Calculated properties

compound & case & functional & remark & internuclear distance of the tungsten-hydrogen bond [Å] & smallest bonded W–W distance [Å] & d$_{max}$(W–W) [Å] & substrate–adsorbate bond distance d(W–C) [Å] \\
\hline
clean W(110) surface & surface W atom (bonded to H and 10 W, and to C of the adsorbate; level with the adsorbate-free surface's top heavy atom) beside reacted thiophene (split into C4H4 (on W) and S (on W)), adsorbed at an areal density of 0.88/nm² & r2SCAN+rVV10 & other products may be lower & 2.15 & 2.68 & 3.16 & 2.41 \\